Calculations on Cu2InAlTe4 in I-42m (at 300 K) with r2SCAN+rVV10 yield a lattice thermal conductivity of 8.9 W/(m K), an isotopically pure lattice thermal conductivity of 9.1 W/(m K), a lattice thermal conductivity in 100 nm grains of 3.6 W/(m K), a lattice thermal diffusivity of 6.4 mm²/s, an isochoric heat capacity of 1.39 MJ/(m³ K) and a heat capacity weighted anharmonic linewidth percent of frequency of 1.2.